| compound | case | functional | remark | result |
|---|---|---|---|---|
| amorphous Si3N4 with 4.3 NH2 and 4.3 NH per nm² | AsH3 adsorbed, 1.16 nm² cell | ωB97M-V//r2SCAN+rVV10 | not checked against measurements; one patch of a glass that a learned potential made; the slab has a lower form | molecular adsorption energy (negative if bound) -0.42 eV |
| gas-phase dissociation COBr2⁺ (in loosely held pieces) → COBr + Br⁺ | - | ωB97M-V//ωB97X-D3(BJ) | not checked against measurements | dissociation energy at 0 K 3.60 eV |
| β-Ga2O3 (C2/m) with Ce on 8.33% of the Ga sites (3.2×10²¹ cm⁻³) | periodic array of neutral dopants, site beside 6 O, at the undoped r2SCAN lattice, no spin-orbit coupling | r²SCAN | the same calculation in HSE06 missed its lab check; dopant states pin the Fermi level, so the carrier count is an estimate | Fermi level above the valence band edge 3.919 eV; rise of the absorption edge 0.958 eV |
| an O vacancy with added H near the interface of amorphous Al2O3 on bixbyite In2O3(001) | 5.2 Å into the amorphous Al2O3 from interface 1 | r²SCAN | one site in one model; a nearby site is lower; a lower state of another sort isn't counted; a lower structure may be missing; the passivant doesn't stay bonded at the defect; includes a wider rearrangement of the stack; not checked against measurements | passivation reaction energy (negative if exothermic) exchanging atoms with H2 molecules (Fermi level at mid-gap of bixbyite In2O3) -4.90 eV |